We ran DFT-r2SCAN on Lu₄SeS₃ in Pm3̄m and found that its average DOS within approximately ±0.4 eV of the Fermi level is 0.388 states/eV per atom, its Voigt–Reuss–Hill shear modulus is 43.49 GPa, its VRH-averaged elastic modulus E is 114.8 GPa, its largest normal-mode wavenumber at the simulation cell's Brillouin-zone center is 277.4 cm⁻¹ and its mixing energy relative to LuS and LuSe in the Fm3̄m structure is 22.17 meV per atom.